Computed values

compound; symmetry; functional; bulk modulus B [GPa]
ordered HfGe0.5Si0.5Se; P-4m2; PET-OMat-S (machine-learned potential); 99